| Crystal | Symmetry | System | Theory | Result |
|---|---|---|---|---|
| Br$_{2}$Ge$_{3}$I$_{4}$ | C2/m | Te$_{\mathrm{I}}$ | the study of a defect (r2SCAN+rVV10, against HSE06's band edges, with one trapped carrier's self-interaction removed) | energy of formation of the defect with the Fermi energy at the gap centre, in the growth limit that favours it -0.14 eV |
| magnesium gallate | P4$_{1}$22 | N$_{\mathrm{O}}$ | the study of a defect (r2SCAN, against HSE06's band edges) | energy of formation of the defect with the Fermi energy at the gap centre, in the growth limit that favours it 2.54 eV |
| Dy4TeSe5 | Fdd2 | Mg on Dy's site | the study of a defect (r2SCAN+rVV10, against HSE06's band edges, with one trapped carrier's self-interaction removed) | energy of formation of the defect with the Fermi energy at the gap centre, in the growth limit that favours it 0.74 eV |
| AgIS$_{2}$Se$_{2}$W$_{2}$ | Pc | H$_{\mathrm{i}}$ | the study of a defect (r2SCAN+rVV10, against HSE06's band edges) | energy of formation of the defect with the Fermi energy at the gap centre, in the growth limit that favours it 1.30 eV |
| GaIS | Pca2$_{1}$ | P$_{\mathrm{S}}$ | the study of a defect (r2SCAN+rVV10, against HSE06's band edges) | energy of formation of the defect with the Fermi energy at the gap centre, in the growth limit that favours it 0.60 eV |
| famatinite-type Ga$_{3}$InN$_{4}$ | - | Mg$_{\mathrm{Ga}}$ | the study of a defect (r2SCAN, against HSE06's band edges, with one trapped carrier's self-interaction removed) | energy of formation of the defect with the Fermi energy at the gap centre, in the growth limit that favours it 0.85 eV |
| P-copper tungsten sulfide | - | H$_{\mathrm{i}}$ | the study of a defect (r2SCAN+rVV10, against HSE06's band edges) | energy of formation of the defect with the Fermi energy at the gap centre, in the growth limit that favours it 1.69 eV; H⁺ interstitial formation energy at the valence band edge 0.60 eV |
| HgBe7Te8 | Cm | interstitial H | the study of a defect (r2SCAN+rVV10, against HSE06's band edges) | energy of formation of the defect with the Fermi energy at the gap centre, in the growth limit that favours it 1.40 eV |
| BiISe$_{2}$Sr$_{4}$ | I4/mmm | Na$_{\mathrm{Sr}}$ | the study of a defect (r2SCAN, against HSE06's band edges, with one trapped carrier's self-interaction removed) | energy of formation of the defect with the Fermi energy at the gap centre, in the growth limit that favours it 0.53 eV |
| T2-Al$_{2}$C$_{2}$Mg | - | B$_{\mathrm{C}}$ | the study of a defect (r2SCAN+rVV10, against HSE06's band edges) | energy of formation of the defect with the Fermi energy at the gap centre, in the growth limit that favours it 1.08 eV |
| Be2TeSe | Pna21 | Sb on Te's site | the study of a defect (r2SCAN+rVV10, against HSE06's band edges, with one trapped carrier's self-interaction removed) | energy of formation of the defect with the Fermi energy at the gap centre, in the growth limit that favours it 0.42 eV |
| Zn2AlVN4 | Pc | Ag on Zn's site | the study of a defect (r2SCAN, against HSE06's band edges) | energy of formation of the defect with the Fermi energy at the gap centre, in the growth limit that favours it 3.01 eV |
| Ag$_{2}$BeSiTe$_{4}$ | I$\bar{4}$ | H$_{\mathrm{i}}$ | the study of a defect (r2SCAN, against HSE06's band edges) | energy of formation of the defect with the Fermi energy at the gap centre, in the growth limit that favours it 1.64 eV |
| LaSbO3 | Pnma | N on O's site | the study of a defect (r2SCAN, against HSE06's band edges, with one trapped carrier's self-interaction removed) | energy of formation of the defect with the Fermi energy at the gap centre, in the growth limit that favours it 2.24 eV |
| K4Cu2Te2S | C2/c | Ni on Cu's site | the study of a defect (r2SCAN, against HSE06's band edges) | energy of formation of the defect with the Fermi energy at the gap centre, in the growth limit that favours it 0.84 eV |
| Bi$_{14}$O$_{24}$W | P1 | Cl$_{\mathrm{i}}$ | the study of a defect (r2SCAN, against HSE06's band edges) | energy of formation of the defect with the Fermi energy at the gap centre, in the growth limit that favours it 0.67 eV; chlorine interstitial defect formation energy relative to the pure element, with the Fermi level at midgap -1.08 eV |
| As$_{4}$HgSi$_{2}$Zn | I$\bar{4}$ | H$_{\mathrm{i}}$ | the study of a defect (r2SCAN, against HSE06's band edges) | energy of formation of the defect with the Fermi energy at the gap centre, in the growth limit that favours it 1.63 eV |
| As$_{32}$B$_{32}$Ni | P$\bar{4}$3m | Be$_{\mathrm{B}}$ | the study of a defect (r2SCAN, against HSE06's band edges) | energy of formation of the defect with the Fermi energy at the gap centre, in the growth limit that favours it 0.09 eV |
| C7N2S2F5 | C2/c | interstitial H | the study of a defect (r2SCAN+rVV10, against HSE06's band edges) | energy of formation of the defect with the Fermi energy at the gap centre, in the growth limit that favours it 0.26 eV |
| chalcopyrite zinc silicon phosphide | I$\bar{4}$2d | H$_{\mathrm{i}}$ | the study of a defect (r2SCAN, against HSE06's band edges) | energy of formation of the defect with the Fermi energy at the gap centre, in the growth limit that favours it 1.71 eV |
| Al$_{4}$C$_{4}$Si | P6$_{3}$mc | Be$_{\mathrm{Al}}$ | the study of a defect (r2SCAN, against HSE06's band edges) | energy of formation of the defect with the Fermi energy at the gap centre, in the growth limit that favours it 0.94 eV |
| Be4Si3BC3N | R3m | interstitial H | the study of a defect (r2SCAN, against HSE06's band edges) | energy of formation of the defect with the Fermi energy at the gap centre, in the growth limit that favours it 2.18 eV |
| B$_{2}$Be$_{3}$N$_{2}$O$_{3}$ | R3m | Li$_{\mathrm{Be}}$ | the study of a defect (r2SCAN, against HSE06's band edges) | energy of formation of the defect with the Fermi energy at the gap centre, in the growth limit that favours it -0.92 eV |
| Al$_{4}$AuCu$_{5}$Ga$_{2}$O$_{12}$ | P2/m | N$_{\mathrm{O}}$ | the study of a defect (r2SCAN, against HSE06's band edges, with one trapped carrier's self-interaction removed) | energy of formation of the defect with the Fermi energy at the gap centre, in the growth limit that favours it 3.12 eV |